DFT results

DFT-r2SCAN run on W2TaSi6 (I4/mmm, #139), (110) surface plane finished: γ_surf = 2.4 J m-2